Simulation summary

C<sub>14</sub>H<sub>16</sub>N<sub>2</sub>O in No. 2 by r²SCAN+rVV10 → C 2p orbital occupancy per atom 2.8, barycentre of the filled part of the C 2p band referenced to the valence band edge E<sub>v</sub> -5.09 eV, H 1s orbital occupancy per atom 0.7, barycentre of the filled part of the H 1s band referenced to the valence band edge E<sub>v</sub> -5.53 eV, O 2p orbital occupancy per atom 4.7, barycentre of the filled part of the O 2p band referenced to the valence band edge E<sub>v</sub> -3.46 eV
C<sub>10</sub>H<sub>10</sub>O<sub>12</sub>Zn<sub>2</sub> in No. 14 by r²SCAN+rVV10 → electron density-of-states effective mass 2.6 m₀, N<sub>c</sub> at 300 K 1.1e+20 per cm³, E<sub>CB2</sub> − E<sub>CB1</sub> 0.00 eV, m<sub>h</sub>* 4.4 m₀, m*<sub>DOS</sub>,h 6.1 m₀, valence-band effective DOS at 300 K 3.7e+20 per cm³
RbLiSnO<sub>2</sub> in No. 12 by r²SCAN+rVV10 → average Bader volume of Rb 25.3 Å3, average Bader volume of Li 2.8 Å3, average Bader volume of Sn 28.7 Å3, average Bader volume of O 17.3 Å3
YPt<sub>6</sub>Ge in No. 123 by DFT-r2SCAN → Im ε<sub>inter</sub> at ħω = 3 eV 19, Im ε<sub>inter</sub> at ħω = 5 eV 9.2